Simulation summary

HfTeSe₂ in P2₁/m by r2SCAN+rVV10 -> magnetic moment per atom 0.0 μB per atom